Simulation summary

monoclinic Sb2AsS2 (space group C2/m, No. 12) by rev-vdW-DF2 -> density of states N(E) averaged over approximately EF ± 0.4 eV 0.049 states/eV per atom
PtCo3Ge4 (space group Pm) by LAK -> density of states N(E) averaged over approximately EF ± 0.4 eV 0.502 states/eV per atom
orthorhombic Ba2Mg6Si2Ge (space group Amm2, No. 38) by DFT-r2SCAN -> density of states N(E) averaged over approximately EF ± 0.4 eV 0.354 states/eV per atom, excess enthalpy over a mechanical mixture of P-62m Ba2Mg6Ge3 and P-62m Ba2Mg6Si3 -0.060 meV atom⁻¹
rhombohedral Ni6ZnGa8 intermetallic (space group R-3, No. 148) by N12 -> density of states N(E) averaged over approximately EF ± 0.4 eV 0.336 states/eV per atom
cubic magnesium bismuth nitride Mg6Bi2N (space group Fm-3m, No. 225) by r2SCAN-L (remark: doubtful) -> density of states N(E) averaged over approximately EF ± 0.4 eV 0.359 states/eV per atom
orthorhombic iridium magnesium silicide Ir4Mg3Si (space group Fmmm, No. 69) by r2SCAN-L -> density of states N(E) averaged over approximately EF ± 0.4 eV 0.353 states/eV per atom
tetragonal LaRhBN (space group P4/nmm, No. 129) by DFT-PBEsol -> density of states N(E) averaged over approximately EF ± 0.4 eV 0.215 states/eV per atom
PdNiGe (space group P4/nmm), Mg substituting for Ni, 1 in 8 by DFT-r2SCAN -> density of states N(E) averaged over approximately EF ± 0.4 eV 0.369 states/eV per atom